Simulation summary

formula; symmetry; case; theory; result
tetragonal Ca2CuN2; I4/mmm; neutral Cu self-interstitial, 25-atom cell; GGA-PBEsol; density of states N(E) averaged over approximately EF ± 0.4 eV 0.547 states/eV per atom
rhombohedral HNiOF; R3m; -; GGA-PBEsol; maximum local spin moment 1.600 Bohr magnetons